First-principles data

r2SCAN+rVV10 run on CsLa2Cl8 (space group Cmmm, no. 65) finished: average volume per atom = 29.9 A^3/atom
r²SCAN run on HoCuIn (space group P-62m, no. 189) finished: elastic constant C11 = 147 GPa, elastic constant C12 = 40.9 GPa, elastic constant C13 = 74.9 GPa, elastic constant C33 = 102 GPa, elastic constant C44 = 70.1 GPa
r²SCAN run on Ra3Tc2O8 (space group R-3m, no. 166) finished: me* = 3.30 m_0
r²SCAN run on Cu7Zn2Al2 (space group Imm2, no. 44) finished: unscreened Drude plasma energy = 6.63 eV, minimum unscreened ħω_p over polarizations = 5.60 eV, lowest bulk plasmon energy = 14.73 eV, LSPR quality factor −ε′/ε″ (λ = 633 nm) = 0.72, solar absorptivity of the opaque material = 29 %, visible transmittance T_vis at a film thickness of 10 nm = 30 %
r²SCAN run on Ti6AlSb2 (space group P-62m, no. 189) finished: Vzz(Al) = -1.88 ×10²¹ V/m², aluminum electric field gradient (EFG) asymmetry parameter = 0.00, Al quadrupolar coupling magnitude = 6.65 MHz, highest Al NQR frequency = 2.00 MHz, Vzz(Sb) = 5.02 ×10²¹ V/m², antimony electric field gradient (EFG) asymmetry parameter = 0.00
HSE run on Sr4Th3PuN8 (space group R-3m, no. 166) finished: calculated VBM–CBM gap = 1.32 eV
r²SCAN run on SrMgIn2 (space group P4/mmm, no. 123) finished: plasma frequency ωp = 5.98 eV, root-mean-square Fermi velocity = 11.0 ×10⁵ m/s, ρ0λ product = 16.0 ×10⁻¹⁶ Ω m², minimum unscreened plasma frequency = 4.01 eV, maximum plasma energy ħω_p = 6.76 eV, ρλ product along the best axis = 13.1 ×10⁻¹⁶ Ω m²
r²SCAN run on Tl3Cd2SnF9 (space group P-3m1, no. 164) finished: energy separation between the two highest valence bands = 2.29 eV
r²SCAN run on Ca3Ir3Ge8 (space group C2/m, no. 12) finished: electronic density of states N(EF) with SO coupling = 0.30 per eV per atom
r2SCAN+rVV10 run on Ba2CuO2Br (space group R-3m) finished: first-neighbor distance r(Cu–O) = 1.79 Å, first-neighbor distance r(Ba–O) = 2.57 Å, first-neighbor distance r(Ba–Br) = 3.43 Å
r2SCAN shifted to the HSE06 gap run on CaCd2TeO6 (space group P21/c) finished: E_onset (direct absorption, α = 1/μm) = 4.06 eV, calculated absorption onset relative to the band gap = 0.61 eV, E_onset (direct absorption, α = 10/μm) = 4.69 eV, α_direct at λ = 589 nm = 0.00 per μm, ideal solar cell efficiency for a 0.5 μm thick absorber with direct absorption only = 0.1 %
r2SCAN+U run on Na3Cd2CoO6 (space group C2/m, no. 12) finished: formation energy from the elements = -1.31 eV/atom
r2SCAN+rVV10 shifted to the HSE06 gap run on Al2SbP (space group I-42d, no. 122) finished: long-wavelength limit of the optical refractive index n∞ = 2.98, high-frequency dielectric constant = 8.85, real part of the complex refractive index at 589 nm = 3.30, long-wavelength birefringence = 0.016, refractive-index anisotropy at 589 nm = 0.022, E_onset (direct absorption, α = 1/μm) = 2.83 eV
r²SCAN run on Y2Ir4GaGe3 (space group P-4m2, no. 115) finished: 4p orbital population per Ga atom (occupied states) = 2.2, EF-referenced center of mass of the occupied Ga 4p partial DOS = -3.97 eV, 4s orbital population per Ge atom (occupied states) = 1.3, EF-referenced center of mass of the occupied Ge 4s partial DOS = -9.77 eV, 4p orbital population per Ge atom (occupied states) = 2.8, EF-referenced center of mass of the occupied Ge 4p partial DOS = -4.25 eV
r²SCAN run on Mo3Ir5 (space group Amm2, no. 38) finished: formation energy from the elements = -0.35 eV/atom
r2SCAN+rVV10 run on CsKGeSeS2 (space group C2/m, no. 12) finished: density of states effective mass for electrons = 1.2 m_0, electron effective density of states (Nc) at 300 K = 3.2e+19 per cm³, ΔE to next CB = 0.69 eV, effective mass (holes) = 2.3 m_0, hole DOS mass mdh = 2.6 m_0, Nv at 300 K = 1e+20 per cm³